DFT results

At the r2SCAN level, triclinic Pd4Cu5Ge (P-1) shows a net spin moment of 0.00 μB/atom.
At the r2SCAN level, trigonal Y3Ir5Cu (P-3m1) shows a net spin moment of 0.00 μB/atom.
According to r2SCAN+U, Na2AgCu3O6 (C2/m) has a net spin moment of 0.00 μB/atom.
At the r2SCAN+U level, ScAl2MoO6 (P-3m1) shows a net spin moment of 0.00 μB/atom.
According to r2SCAN, NaCaTiTaO6 (Pc) has a net spin moment of 0.00 μB/atom.
According to r2SCAN+rVV10, Na2ScIn3Te6 (I4/mcm) has a net spin moment of 0.00 μB/atom.
At the r2SCAN level, tetragonal Sr17LaCoTi6Ge2O36 (I4mm) shows a net spin moment of 0.00 μB/atom.
According to r2SCAN, RuIr3BeSi2 (Pnma) has a net spin moment of 0.00 μB/atom.
According to r2SCAN+rVV10, trigonal Ra7BaPd2Te2 (P3m1) has a net spin moment of 0.00 μB/atom.
At the r2SCAN+rVV10 level, Zn3In20SnO32 (P-43m) shows a net spin moment of 0.00 μB/atom.
According to r2SCAN, orthorhombic Cs15RbSn8Br12Cl36 (Pmm2) has a net spin moment of 0.00 μB/atom.
According to r2SCAN, tetragonal K6Ca4Mn10Sn3Sb7 (P4mm) has a net spin moment of 0.00 μB/atom.
According to PBEsol, tetragonal La4Bi2Sb (I-42d) has a net spin moment of 0.00 μB/atom.
According to r2SCAN+rVV10, Na2SbBr5 (P-1) has a net spin moment of 0.00 μB/atom.
At the r2SCAN+D4 level, SbSiTe3 (R-3) shows a net spin moment of 0.00 μB/atom.
At the r2SCAN level, β-Ca3N2 shows a net spin moment of 0.00 μB/atom.
At the r2SCAN+rVV10 level, BeGeN2 (Pmc21) shows a net spin moment of 0.00 μB/atom.
According to r2SCAN0, orthorhombic Rb2HfO3 (Cmc21) has a net spin moment of 0.00 μB/atom.
At the PBEsol level, hexagonal Ti2TaVC4 (P63/mmc) shows a net spin moment of 0.00 μB/atom.
At the r2SCAN+rVV10 level, tetragonal K2MgSiTe4 (I-42m) shows a net spin moment of 0.00 μB/atom.
According to r2SCAN, orthorhombic ZnGaAlO4 (Imma) has a net spin moment of 0.00 μB/atom.
According to r2SCAN, trigonal AgBeAlO3 (P3m1) has a net spin moment of 0.00 μB/atom.
According to r2SCAN+rVV10, KAu (Fm-3m) has a net spin moment of 0.00 μB/atom.
At the HSE06 level, hexagonal Cu2S (P6122) shows a net spin moment of 0.00 μB/atom.